Computed values

At the DFT (LDA) level, the cadmium tin oxide CdSn3O4 (Pmm2, no. 25) shows a ΔH_f of -1.24 eV/atom.
At the PET-MAD-S 1.6 (machine-learned potential) level, AlGa3NAs3 (Amm2, no. 38) shows a ΔH_f of -0.29 eV/atom.
According to DFT-PBEsol, Au2AgZn (P4mm) has a ΔH_f of -0.10 eV/atom.
At the DFT-r2SCAN level, Zn2SiS4 (Fd-3m) shows a ΔH_f of -0.66 eV/atom.